First-principles data

| Compound | Symmetry | Method | Formation energy from the elements [eV per atom] |
|---|---|---|---|
| yttrium oxybromide | P4/nmm, No. 129 | r2SCAN+D4 | -3.3 |
| Al2Ni3Li2O8 | P1, No. 1 | r2SCAN+U | -2.1 |